{"formula": "Hf2Nb2Ta3TiC8", "sg": "P1", "xc": "HSE12+SOC", "calculated band gap [eV]": 0.00}
{"formula": "scandium aluminum germanide ScAlGe", "sg": "C2/m", "case": "(100) surface plane, 12.3 Å film", "xc": "r²SCAN", "mean distance to the nearest neighbour [Å]": 2.651, "distance between the film's outermost nuclei [Å]": 10.74, "shortest distance between two atoms [Å]": 2.558}